Calculated properties

Hg6SiPo4S4 [F-43m] by r2SCAN+rVV10 -> average volume per atom 30.6 Å³/atom
NbFe4Al7 [P4/mmm], double counting: fixed, bands: pbesol, kelvin: 600 by PBEsol+DMFT at 600 K with a fixed double counting, paramagnetic -> DMFT spectral gap in the paramagnetic state 0.0 eV, largest persistent on-site moment along one axis in the paramagnetic DMFT solution 1.64 Bohr magnetons, max. local √⟨m_z²⟩ (DMFT) 2.14 Bohr magnetons
BiWO4 [P-1] by r2SCAN+U -> volumetric mass density 9.38 g/cm^3
FeNb2 [I4/mmm] by DFT-PBEsol -> maximum magnetic moment on an individual atom 1.10 Bohr magnetons, μ0M 0.18 T, abs((N_↑ − N_↓)/(N_↑ + N_↓)) at EF 30 %, ferromagnetic stabilization energy relative to the lowest competing magnetic order 10 meV per magnetic atom
Lu2LaN3 [P-3m1] by DFT (r2SCAN) -> magnetization M 0.00 μB/atom
GaFe4ZnO8 [R3m] by r2SCAN+U -> shear modulus of elasticity 73 GPa, Young's modulus E 194 GPa
Al2ZnB2ON4 [P2_1] by DFT (r2SCAN) -> calculated E_gap 1.19 eV
Ge5Se4S [Pnma] by r2SCAN+rVV10 -> average volume per atom 23.1 Å³/atom
AlFe7 [C2/m], (100) surface by DFT (r2SCAN) -> work function φ 3.90 eV
SnScBiO5 [Pnma] by r2SCAN+rVV10 -> magnetization M 0.00 μB/atom
TlO3H3 [R-3], start: r²SCAN by G0W0@r2SCAN -> lowest direct r2SCAN+G0W0 bandgap 2.80 eV, Eg,dir − Eg (G0W0 on r2SCAN) 0.20 eV
Ti2MnNiN4 [Cmmm] by DFT (r2SCAN) -> ΔHf -1.06 eV per atom